DFT results

formula, space group, functional, remark, result
MoScO4F, "P4/nmm, tetragonal", G0W0 with the Bethe-Salpeter equation (from r2SCAN), -, calculated optical energy gap from BSE on top of G0W0 4.60 eV; G0W0-BSE energy of the first direct exciton 4.60 eV; calculated electron–hole binding energy counted in the optical gap E_opt 1.22 eV
hydrogen silsesquioxane (H2Si2O3), "P321, trigonal", G0W0 with the Bethe-Salpeter equation (from r2SCAN), "estimated for the indirect exciton, with the direct one at 8.85 eV", calculated optical energy gap from BSE on top of G0W0 8.51 eV